{"compound": "tetragonal Si2CO2", "space_group": "I-4m2", "system": "two-dimensional structure, 3-layer stack", "method": "LDA", "conduction band minimum below the vacuum level [eV]": 4.9}
{"compound": "rhombohedral Hf2N2ClBr", "space_group": "R3m", "system": "two-dimensional structure, 2-layer stack", "method": "LDA", "remark": "doubtful", "conduction band minimum below the vacuum level [eV]": 4.4}
{"compound": "wurtzite MgO", "space_group": "P63mc", "system": "(10-10) surface, 11.5 Å film", "measured": "MgO (rocksalt, Fm-3m): electron affinity = 0.85 eV (300 K)", "method": "TPSS", "conduction band minimum below the vacuum level [eV]": 2.4}
{"compound": "orthorhombic Al2In3As2Sb3(100) slab", "space_group": "Imm2", "system": "4.4 Å thick film", "method": "rev-vdW-DF2", "conduction band minimum below the vacuum level [eV]": 3.9}
{"compound": "trigonal AlGa5N6(10-10) slab", "space_group": "P31m", "system": "9.6 Å thick film", "method": "PBE", "conduction band minimum below the vacuum level [eV]": 4.0}
{"compound": "AlBN2", "system": "O at the N position (O_N) (next to 2 B) in a sheet, substituted fraction x = 1/16", "method": "HSE06", "conduction band minimum below the vacuum level [eV]": 2.1}
{"compound": "trigonal Al2CS(11-20) slab", "space_group": "P3m1", "system": "5.2 Å thick film", "method": "HSE06@PBE", "conduction band minimum below the vacuum level [eV]": 3.4}
{"compound": "thortveitite-type indium germanate(110) slab", "system": "5.3 Å thick film", "method": "HSE06@PBE", "conduction band minimum below the vacuum level [eV]": 5.6}
{"compound": "CuPt-type GaInAs2(11-20) slab", "system": "6.2 Å thick film", "method": "PBE", "conduction band minimum below the vacuum level [eV]": 4.3}
{"compound": "zinc-blende aluminum arsenide(110) slab", "space_group": "F-43m", "system": "12.2 Å thick film", "measured": "AlAs (F-43m): electron affinity = 3.5 eV (300 K)", "method": "r2SCAN+rVV10", "conduction band minimum below the vacuum level [eV]": 4.3}
{"compound": "YSc2InN4", "space_group": "I-4m2", "system": "(100) surface, 11.7 Å film", "method": "PBE", "conduction band minimum below the vacuum level [eV]": 2.9}
{"compound": "Ga2SeS", "system": "two-dimensional structure", "method": "HSE06@PBE", "remark": "doubtful", "conduction band minimum below the vacuum level [eV]": 3.5}
{"compound": "hafnium titanate", "system": "(001) surface slab, ≈7-Å-thick layer with the outermost O substituted by Se, indices in the ordered crystal's lattice basis", "method": "HSE06", "conduction band minimum below the vacuum level [eV]": 4.3}
{"compound": "SnGeO4", "space_group": "Cmmm", "system": "(010) surface, 6.6 Å film", "method": "HSE06@PBE", "conduction band minimum below the vacuum level [eV]": 6.2}
{"compound": "hexagonal lithium bismuthide(0001) slab", "space_group": "P6_3/mmc", "system": "8.5 Å thick film", "method": "HSE06", "conduction band minimum below the vacuum level [eV]": 1.9}
{"compound": "monoclinic GeSi2N4(010) slab", "space_group": "P2_1/m", "system": "5.9 Å thick film", "method": "PBEsol", "conduction band minimum below the vacuum level [eV]": 4.6}